DFT results

1. Pd8Ni3Pt [P1]: SevenNet-l3i5 (machine-learned potential) formation energy 0.04 eV per atom
2. ordered InP0.8Sb0.2 [I-4m2]: r²SCAN formation energy -0.31 eV per atom
3. Na2MoWIn4F12 [I4/mmm]: GGA-PBEsol (remark: doubtful) formation energy -1.93 eV per atom
4. In2CuAgTe4 [I-42m]: GGA-PBEsol formation energy -0.22 eV per atom
5. Ti2SiO6 [Cc]: r²SCAN (remark: doubtful: it includes the strain energy of another functional's geometry) formation energy -3.16 eV per atom
6. PdRh4Pt3Ag4 [Cm]: r²SCAN formation energy 0.09 eV per atom
7. MoTa2Zr2C5 [Imm2]: GGA-PBEsol formation energy -0.64 eV per atom
8. ordered Fe3Ga2Si1.5Ge2.5 [Amm2]: r2SCAN+rVV10 (remark: doubtful: it includes the strain energy of another functional's geometry) formation energy 0.01 eV per atom